SCAN+rVV10 run on NdHI2 (space group P63/mmc) finished: hole effective mass m_h* harmonically averaged over directions = 2.129 m_0, max. atomic spin moment m_s = 2.710 μB
r²SCAN run on KLuPo2 (space group P6_3/mmc) finished: E_form = -1.3 eV/atom
HSE06+BSE run on AlB2N3 (space group P63mc), -1% biaxial strain in the (0001) plane finished: binding energy E_b of the lowest-energy direct exciton = 0.402 eV, E_X (lowest bright state) = 6.028 eV, 589 nm refractive index with excitonic contributions included = 2.188
LDA run on intermetallic FePd (space group I4_1/amd) finished: calculated E_gap = 0.0 eV
GGA-PBEsol run on yttrium selenide (Y2Se3) (space group R-3c) finished: conduction-band effective mass = 0.82 m_0
GGA-PBEsol run on Li2Ga2SeTe3 (space group C2) finished: E_form = -0.7 eV/atom
PET-OMat-S (machine-learned potential) run on calcium copper ruthenium germanide (CaCuRuGe2) (space group I-4m2) finished: lowest q = 0 optical phonon frequency ν_opt (minus sign if imaginary) = 110.4 cm-1
r²SCAN run on Sc6Al2CN (space group Fm-3m), +1.2% uniaxial strain along [111] finished: average volume per atom = 18 Å³/atom
GGA-PBEsol run on InB3P3Sb (space group P3m1) finished: Debye temperature derived from elastic moduli = 475.0 K
rSCAN run on wurtzite AlSb, under biaxial strain of +0.75% in the (0001) plane finished: strain-induced change in total energy = 1.304 meV/atom, average in-plane normal stress (+ tensile, − compressive) = 0.945 GPa
PBEsol+DMFT run on intermetallic MgPtPd2 (space group P4/mmm) finished: largest lasting magnetic moment of any d shell in the paramagnetic regime = 0.045 μB, instantaneous d-shell moment (maximum over sites) = 0.614 μB, quasiparticle mass enhancement factor m*/m_b = 1.036
PBEsol+D3(BJ) run on cadmium mercury selenide (CdHgSe2) (space group P4/mmm) finished: lowest q = 0 optical phonon frequency ν_opt (minus sign if imaginary) = 38.53 cm-1
LDA run on rubidium indium bismuth iodide (Rb2InBiI6) (space group R3) finished: hole effective mass m_h* harmonically averaged over directions = 0.110 m_0
SCAN run on 1T-PdSe2 (space group P-3m1), +1% uniaxial strain along [0001] finished: density of states N(E) averaged over approximately E_F ± 0.2 eV = 0.358 states/eV per atom, Fermi velocity averaged over the Fermi surface = 4.846 10⁵ m/s
LDA (VWN) run on rock-salt SrO (space group Fm-3m), P = 4 GPa finished: conduction-band effective mass = 0.49 m_0 [experiment: SrO (Fm-3m) at ambient pressure: electron mass 0.77 m_e (polaron, Hall mobility)]
HLE17 run on calcium lead tungsten oxide (CaPbWO6) (space group P312) finished: conduction-band effective mass = 0.68 m_0